Calculated properties

1. KCu5S3 in C2/c: r2SCAN meta-GGA total magnetic moment per atom 0.00 μB per atom
2. Co3 In6 Te1 in I4/mmm, #139: r2SCAN meta-GGA total magnetic moment per atom 0.00 μB per atom
3. Cu13 O7 in P2/c, #13: r²SCAN+U+rVV10 (remark: the magnetic order is undecided) total magnetic moment per atom 0.05 μB per atom
4. wurtzite BP: r²SCAN+rVV10 total magnetic moment per atom 0.00 μB per atom
5. BaTaF6 in R-3: r2SCAN meta-GGA total magnetic moment per atom 0.00 μB per atom
6. Ir1 P1 Tb1 in I4$_{1}$md, #109: r2SCAN meta-GGA (remark: 4f moments left out) total magnetic moment per atom 0.00 μB per atom
7. Cd13 Hg16 Li4 Mn2 Se32 in Cmm2, #35: r²SCAN+rVV10 total magnetic moment per atom 0.00 μB per atom
8. Cs1 Te4 Y1 in I4/mcm, #140: r²SCAN+rVV10 total magnetic moment per atom 0.00 μB per atom
9. Ge1 Sc8 Te12 in P-3m1, #164: r²SCAN+rVV10 total magnetic moment per atom 0.00 μB per atom
10. Be1 Mg1 P4 Si2 in I-4, #82: LAK total magnetic moment per atom 0.00 μB per atom
11. Al5 B1 W3 in Cmcm, #63: r2SCAN meta-GGA total magnetic moment per atom 0.00 μB per atom
12. Ag5 Cs1 Se3 in P4$_{2}$/mnm, #136: HSE06 hybrid DFT total magnetic moment per atom 0.00 μB per atom